First-principles data

Crystal, System, Method, Remark, ⟨dM–O⟩ for μ_3-O at the lower-E_vac surface [angstrom], Average Bader charge of O bonded to 3 cations at the surface with the lower vacuum level [e], avg. bond length of OH bound to 1 cation (lower-E_vac face) [angstrom], Mean q_Bader of OH bound to 1 cation (face with lower E_vac) [e], Average bond length of OH bonded to 2 cations on the surface with the lower vacuum level [angstrom], Average Bader charge of OH bonded to 2 cations on the surface with the lower vacuum level [e]
freestanding (201)-oriented antipolar Pbca HfO₂ thin film with a thickness of 8 cation layers, "indexed on a 10.0 × 5.2 × 5.0 Å cell, with 3 H2O taken up on each face per 74 Å² cell", r²SCAN+rVV10, not checked against measurements; sensitive to the arrangement of H, 2.09, -1.30, 1.97, -0.65, 2.19, -0.69